Simulation summary

InGaZnO4 (space group No. 10), manganese replacing gallium, Ga and Zn ordered in rows, charge +1, spin 3/2, about Cs symmetry, nucleus: In with 6 O at 2.13 to 2.26 Å, 3.62 Å from the atom with the most spin, mean of 2 alike by PBEsol on HSE06 geometries -> N↑ − N↓ in the atom's Voronoi cell 0.004 electrons
β-Si3N4, carbon replacing silicon adjacent to carbon replacing nitrogen, charge 0, spin 1/2, on the N site with 3 Si at a mean 1.73 Å, about Cs symmetry, nucleus: N with 1 C at 1.53 Å and 2 Si at 1.77 Å, 2.51 Å from the atom with the most spin, mean of 2 alike by r2SCAN on HSE06 geometries -> N↑ − N↓ in the atom's Voronoi cell 0.030 electrons
Si, oxygen interstitial defect adjacent to a fluorine interstitial defect, charge 0, spin 1/2, about Cs symmetry, nucleus: Si with 4 Si at 2.35 to 2.37 Å, 3.16 Å from the atom with the most spin, mean of 2 alike by PBEsol on HSE06 geometries (remark: this charge is never the stable one) -> N↑ − N↓ in the atom's Voronoi cell 0.026 electrons
HfZrO4 (space group No. 7), iron replacing hafnium, polar orthorhombic phase, Hf and Zr in alternate (001) planes, charge 0, spin 3, about C1 symmetry, nucleus: Zr with 7 O at 2.02 to 2.29 Å, 3.69 Å from the atom with the most spin by PBEsol on HSE06 geometries (remark: a lower, rearranged state exists; not a gapped ground state in this method) -> N↑ − N↓ in the atom's Voronoi cell 0.013 electrons
4H-SiC, nitrogen interstitial defect, 4H polytype, charge +2, spin 1/2, about Cs symmetry, nucleus: Si with 4 C at 1.84 to 1.90 Å, 2.65 Å from the atom with the most spin by r2SCAN on HSE06 geometries -> N↑ − N↓ in the atom's Voronoi cell 0.057 electrons
alpha-quartz SiO2 (space group P3221), interstitial F next to interstitial F, charge -1, spin 1/2, about C1 symmetry, nucleus: Si with 4 O at 1.60 to 1.63 Å, 3.44 Å from the atom with the most spin by PBEsol on HSE06 geometries (remark: this charge is never the stable one; HSE06, which gave the structure, may spread the hole too far) -> N↑ − N↓ in the atom's Voronoi cell 0.005 electrons
monoclinic HfO2 (space group No. 14), lithium interstitial defect, charge 0, spin 1/2, about C1 symmetry, nucleus: Hf with 7 O at 2.05 to 2.26 Å, 5.62 Å from the atom with the most spin by DD-PBE0 on HSE06 geometries (remark: this charge is never the stable one) -> N↑ − N↓ in the atom's Voronoi cell 0.010 electrons
wurtzite ZnO (space group P63mc), Sn on Zn's site next to a vacancy of Zn, charge +1, spin 1/2, about C1 symmetry, nucleus: Sn with 5 O at 1.92 to 2.28 Å, part of the defect, 4.41 Å from the atom with the most spin by r2SCAN on HSE06 geometries -> N↑ − N↓ in the atom's Voronoi cell 0.000 electrons
sinoite (Si2N2O), phosphorus replacing silicon, charge 0, spin 1/2, about C1 symmetry, nucleus: Si with 1 O at 1.62 Å and 3 N at 1.71 to 1.73 Å, 3.02 Å from the atom with the most spin by HSE (remark: this charge is never the stable one) -> N↑ − N↓ in the atom's Voronoi cell 0.012 electrons, PAW-sphere s spin population of the atom 0.003 electrons, PAW-sphere p spin population of the atom 0.005 electrons, d-orbital spin population in the atom's PAW sphere 0.002 electrons
monoclinic ZrO2 (space group P21/c), vacancy of O next to a vacancy of O, charge +1, spin 1/2, on the O site with 4 Zr at a mean 2.21 Å and the O site with 3 Zr at a mean 2.09 Å, about C1 symmetry, nucleus: Zr with 7 O at 2.05 to 2.28 Å, 6.3 Å from the atom with the most spin by HSE -> N↑ − N↓ in the atom's Voronoi cell 0.003 electrons, PAW-sphere s spin population of the atom 0.001 electrons, d-orbital spin population in the atom's PAW sphere 0.002 electrons
zinc-blende GaP (space group F-43m), interstitial Ga, charge +2, spin 1/2, about Td symmetry, nucleus: P with 4 Ga at 2.35 to 2.36 Å, 9.74 Å from the atom with the most spin, mean of 12 alike by DD-PBE0 on HSE06 geometries -> N↑ − N↓ in the atom's Voronoi cell 0.003 electrons
GaAs, vacant gallium site adjacent to oxygen replacing arsenic, charge -1, spin 1/2, about Cs symmetry, nucleus: As with 4 Ga at 2.45 to 2.47 Å, 4.16 Å from the atom with the most spin, mean of 2 alike, the higher in isotropic coupling's size of 2 such by HSE -> N↑ − N↓ in the atom's Voronoi cell 0.025 electrons, PAW-sphere s spin population of the atom 0.001 electrons, PAW-sphere p spin population of the atom 0.015 electrons
zinc-blende SiGe (space group No. 216), silicon self-interstitial, an ordered alloy, charge -1, spin 1/2, about C1 symmetry, nucleus: Si with 4 Si at 2.35 to 2.46 Å and 1 Ge at 2.53 Å, part of the defect, 2.53 Å from the atom with the most spin by HSE (remark: the state is in doubt; probably depends on the cell's size) -> N↑ − N↓ in the atom's Voronoi cell 0.031 electrons, PAW-sphere s spin population of the atom -0.003 electrons, PAW-sphere p spin population of the atom -0.007 electrons, d-orbital spin population in the atom's PAW sphere 0.011 electrons